Simulation summary

(0001)-cut slab of B4 (wurtzite, P63mc) AlN with 2 cationic layers and vacuum on both sides, 2×2 cell, with 3 × (OH⁻ added on the positive face and H⁺ added on the negative face) per 33 Å² cell, faces named by its polarization as cut; r²SCAN+rVV10 (remark: not checked against measurements; the film left that phase as it relaxed, and what it became depends on the search; the phase may yet survive in DFT); cation interlayer distance d_1,2, counted from the positive polar face: 2.689 angstrom
freestanding (011)-oriented monoclinic Hf0.5Zr0.5O2 (P21/c) thin film with a thickness of 8 cation layers, ordered in alternate Hf and Zr planes, lattice relaxed in the film plane, areas from the initial cut, zero adsorbate coverage; r²SCAN+rVV10 (remark: not checked against measurements); interlayer separation Δz between cation planes 1 and 2 (plane 1 at the surface, two-face average): 1.272 angstrom; interlayer separation Δz between cation planes 2 and 3 (plane 1 at the surface, two-face average): 2.271 angstrom; interlayer separation Δz between cation planes 3 and 4 (plane 1 at the surface, two-face average): 1.491 angstrom; interlayer separation Δz between cation planes 4 and 5 (plane 1 at the surface, two-face average): 2.178 angstrom